{"compound": "Zn₂TiON₂", "space_group": "#186", "system": "neutral N monovacancy, N-rich regime", "method": "DFT (r2SCAN)", "formation energy E_f [eV]": 3.5}